DFT results

* CsScW2O8 (space group P-3m1): HSE calculated band gap 5.79 eV
* monoclinic CaGeP2S6 (space group P21): r2SCAN+rVV10 calculated band gap 2.57 eV